* Ge/In0.375Al0.25Ga0.375As0.5625P0.4375 interface on In0.25Al0.75As(110): HSE06 + spin-orbit coupling (remark: this method failed a lab check: barrier for electrons) conduction band step from Ge to In0.375Al0.25Ga0.375As0.5625P0.4375 0.329 eV
* InAs1−xPx (x = 0.375)/InAs1−xPx (x = 0.0625) interface on InAs0.25P0.75(001): HSE06 + spin-orbit coupling conduction band step from InAs0.625P0.375 to InAs0.9375P0.0625 -0.141 eV, valence band step from InAs0.9375P0.0625 to InAs0.625P0.375 -0.166 eV, calculated band gap Eg of InAs0.625P0.375 0.688 eV, calculated band gap Eg of InAs0.9375P0.0625 0.381 eV
* In0.75Ga0.25As0.4375P0.5625/InP interface on In0.75Ga0.25As0.4375P0.5625(001): HSE06 + spin-orbit coupling conduction band step from In0.75Ga0.25As0.4375P0.5625 to InP 0.151 eV, valence band step from InP to In0.75Ga0.25As0.4375P0.5625 0.203 eV, calculated band gap Eg of In0.75Ga0.25As0.4375P0.5625 1.04 eV, calculated band gap Eg of InP 1.39 eV
* AlSb/In0.1875Al0.25Ga0.5625Sb interface on GaSb(110): HSE06 + spin-orbit coupling conduction band step from AlSb to In0.1875Al0.25Ga0.5625Sb -0.223 eV, valence band step from In0.1875Al0.25Ga0.5625Sb to AlSb -0.400 eV, calculated band gap Eg of AlSb 1.43 eV, calculated band gap Eg of In0.1875Al0.25Ga0.5625Sb 0.810 eV